Computed values

Q: What does PBEsol give for a Ta interstitial in gallium(III) arsenide (GaAs) (q = +2, spin state 2S = 3)?
A: The direction-independent on-site spring constant k of tantalum is 8.2 eV/Å².